formula	symmetry	functional	calculated band gap [eV]
ScFe12	I4/mmm, #139	r2SCAN	0.00
BaIn2Te4	P4/nbm, #125	HSE06	1.49
MgFeTiO4	P41, #76	HSE06	2.64
YF3	P-3c1, #165	HSE06	10.02
Mg6Zn5Sn	Immm	r2SCAN	0.00
CaNi5Sn	Pnma, #62	r2SCAN	0.00
SrAg4Bi2	R-3m	HSE06	0.00
Sc2Zr2O7	C2/m, #12	GW (G0W0 from r2SCAN)	6.57